Computed values

Compound & Space group & Case & lab value & Theory & Remark & EA [eV] \\
\hline
rock-salt MgSe(110) surface & - & 5.8 Å thick & - & PBE & - & 4.5 \\
Ga3 Ge4 Te4 Tl1 & Cm & isolated sheet, 2 ML & - & PBE+D3(BJ) & doubtful & 4.4 \\
Sb2 Te3 & - & isolated sheet & - & PBE+D3 & - & 4.4 \\
Mg1 S1 Se1 Sn1(11-20) surface & R3m & 7.8 Å thick & - & LDA & - & 3.7 \\
As1 In3 P2(11-20) surface & P3m1 & 4.2 Å thick & - & PBEsol & - & 3.7 \\
Sn2Pt2S3Se5 & Pm & sheet, 1 layer & - & rVV10 & doubtful & 4.7 \\
Al1 O3 Sc1(001) surface & C2/m & 11.5 Å thick & - & PBE & - & 3.1 \\
Ga1 In1 N2(010) surface & Pmc21 & 17.7 Å thick & - & HSE06@PBE & - & 4.6 \\
LuTlPI & R3m & sheet, 1 layer & - & PBEsol & doubtful & 3.2 \\
SnBiInTe4 & R3m & sheet, 2 layers & - & LDA & doubtful & 4.7 \\
Cu2 In1 O4 Sc1(11-20) surface & P-3m1 & 8.1 Å thick & - & LDA & - & 4.1 \\
MgZn2S3 & - & (010) film, about 12 Å thick ({110} on the underlying cubic axes), with Se for the outermost S & - & PBE+D3(BJ) & - & 3.3 \\
hexagonal GaTe & P63/mmc & sheet, 3 layers & - & rev-vdW-DF2 & - & 4.4 \\
alpha-SnS(010) surface & - & 4.0 Å thick & SnS (Pnma): electron affinity 3.65 eV (single crystal, 300 K, XPS and IPES) & LDA & - & 4.2 \\
Ge1 Sb2 Se2 Te2 & - & neutral point defect V_Te (3-fold site) in a sheet, 28-site supercell & - & r2SCAN & doubtful & 4.2 \\
Pb2 S1 Se1(11-20) surface & R-3m & 8.5 Å thick & - & PBE0@PBE & - & 3.0 \\